{"formula": "Ge", "case": "complex formed by substitutional carbon and substitutional tin, at the measured lattice, charge 0", "xc": "DFT-r2SCAN", "Ge Bader charge averaged over 3 atoms located 2.6 Å from the center of the defect [e]": 0.34, "Ge Bader charge averaged over 3 atoms located 3.3 Å from the center of the defect [e]": -0.10, "Ge Bader charge averaged over 5 atoms located 4.0 Å from the center of the defect [e]": -0.01, "Ge Bader charge averaged over 2 atoms located 4.3 Å from the center of the defect [e]": 0.00, "Ge Bader charge averaged over 3 atoms located 4.8 Å from the center of the defect [e]": -0.01}